First-principles data

Within v2-sregTM, Rb3AsS4 (space group I-43m) is found to have a hole effective mass (harmonic mean over directions) of 1.926 m0. Au2ZnSiS3Se (space group Cm) was studied in DFT-PBEsol (remark: doubtful: it relaxed to a cell whose proportions differ from the given one's by over 8%), where its bulk modulus equals 40 GPa.